Q: What does r2SCAN+rVV10 give for C4H9CdCl3N2O (P21/c)?
A: The dE_g/dP is 7.0 meV/GPa, the theoretical volume deformation potential of the band gap aV is -0.11 eV, the theoretical volume deformation potential of the minimum direct band gap is -1.42 eV and the bulk modulus is 15.1 GPa.

Task: estimate the r2SCAN+U result for the magnesium cobalt fluoride MgCo2F6 (R3).
Answer: dE_g/dP -22.3 meV/GPa, theoretical volume deformation potential of the band gap aV 1.56 eV, theoretical volume deformation potential of the minimum direct band gap 1.53 eV, fractional change in magnetic moment per fractional change in volume 0.02 and bulk modulus 69.7 GPa

Task: estimate the r²SCAN result for KPO2NH (R-3).
Answer: dE_g/dP 124 meV/GPa, theoretical volume deformation potential of the band gap aV -4.43 eV, theoretical volume deformation potential of the minimum direct band gap -4.57 eV and bulk modulus 35.7 GPa

Q: What does r2SCAN+U give for MgFeP2O7 (P-1)?
A: The dE_g/dP is -9.3 meV/GPa, the theoretical volume deformation potential of the band gap aV is 1.00 eV, the theoretical volume deformation potential of the minimum direct band gap is 0.99 eV, the fractional change in magnetic moment per fractional change in volume is 0.01 and the bulk modulus is 107 GPa.

Q: What does r2SCAN+rVV10 give for C4H6O2N2 (P21/c)?
A: The dE_g/dP is -64.1 meV/GPa, the theoretical volume deformation potential of the band gap aV is 1.29 eV, the theoretical volume deformation potential of the minimum direct band gap is 1.15 eV and the bulk modulus is 20.1 GPa.

Q: What does r²SCAN give for the barium calcium fluoride BaCaF4 (I41/amd)?
A: The dE_g/dP is 53.7 meV/GPa, the theoretical volume deformation potential of the band gap aV is -3.87 eV, the theoretical volume deformation potential of the minimum direct band gap is -4.97 eV and the bulk modulus is 72.0 GPa.

Task: estimate the r2SCAN+rVV10 result for C18H46Cl2N2O2Si2 (P-1).
Answer: dE_g/dP 336 meV/GPa, theoretical volume deformation potential of the band gap aV -3.85 eV, theoretical volume deformation potential of the minimum direct band gap -2.16 eV and bulk modulus 11.5 GPa

Task: estimate the r2SCAN+rVV10 result for MgC2S2O6F6 (R-3).
Answer: dE_g/dP 102 meV/GPa, theoretical volume deformation potential of the band gap aV -1.72 eV, theoretical volume deformation potential of the minimum direct band gap -2.73 eV and bulk modulus 16.8 GPa

Q: What does r2SCAN+rVV10 give for chalcopyrite LiGaTe2?
A: The dE_g/dP is -39.9 meV/GPa, the theoretical volume deformation potential of the band gap aV is 1.26 eV, the theoretical volume deformation potential of the minimum direct band gap is -3.47 eV and the bulk modulus is 31.5 GPa.

Q: What does r2SCAN+rVV10 give for C13H16Ru (P-1)?
A: The dE_g/dP is -28.2 meV/GPa, the theoretical volume deformation potential of the band gap aV is 0.37 eV, the theoretical volume deformation potential of the minimum direct band gap is 0.16 eV and the bulk modulus is 13.1 GPa.

Q: What does r2SCAN+rVV10 give for Cs2PBr5 (I4mm)?
A: The dE_g/dP is -143 meV/GPa, the theoretical volume deformation potential of the band gap aV is 1.83 eV, the theoretical volume deformation potential of the minimum direct band gap is 0.90 eV and the bulk modulus is 12.8 GPa.

Task: estimate the r2SCAN+rVV10 result for Cs2RbSb2Cl9 (P-3m1).
Answer: dE_g/dP -84.7 meV/GPa, theoretical volume deformation potential of the band gap aV 1.34 eV, theoretical volume deformation potential of the minimum direct band gap 2.05 eV and bulk modulus 15.8 GPa

Q: What does r2SCAN+rVV10 give for C8H10Cl2O2Ru (P-1)?
A: The dE_g/dP is 11.1 meV/GPa, the theoretical volume deformation potential of the band gap aV is -0.17 eV, the theoretical volume deformation potential of the minimum direct band gap is -0.17 eV and the bulk modulus is 15.6 GPa.

Q: What does r2SCAN+rVV10 give for C8H7Cl2N3S (P-1)?
A: The dE_g/dP is -206 meV/GPa, the theoretical volume deformation potential of the band gap aV is 2.29 eV, the theoretical volume deformation potential of the minimum direct band gap is 1.64 eV and the bulk modulus is 11.1 GPa.

Task: estimate the r2SCAN+rVV10 result for BaIn2Se2S2 (Cccm).
Answer: dE_g/dP 33.5 meV/GPa, theoretical volume deformation potential of the band gap aV -1.07 eV, theoretical volume deformation potential of the minimum direct band gap -1.07 eV and bulk modulus 31.9 GPa

Q: What does r²SCAN give for CuNbS3 (Pnma)?
A: The dE_g/dP is -22.4 meV/GPa, the theoretical volume deformation potential of the band gap aV is 0.98 eV, the theoretical volume deformation potential of the minimum direct band gap is 0.71 eV and the bulk modulus is 43.9 GPa.